rhombohedral CaMnAsH (R-3m, no. 166) was studied in r2SCAN, where its energy of formation equals -0.78 eV/atom.
orthorhombic Li4ZnWN4 (Pmmn, no. 59) was studied in r2SCAN, where its energy of formation equals -0.77 eV/atom.